Simulation summary

Q: What does r²SCAN give for ScMgN (P4/nmm)?
A: The formation energy from the elements is -1.32 eV/atom.

Task: estimate the r2SCAN+rVV10 result for Bi2SbTe5 (C2/m).
Answer: formation energy from the elements -0.19 eV/atom